Calculated properties

Calculations on pseudomorphic Ag on bare cubic TaN(100) (1 monolayer) with r2SCAN+rVV10 (remark: depends on the slab's thickness, as the crystal is unstable; includes a change of the substrate itself; a soft, vacancy-free slab, unlike the real crystal) yield a nearest-neighbour distance between first-layer atoms and substrate N atoms of 2.61 Å and a QTAIM (Bader) charge per atom of the first layer of -0.22 e.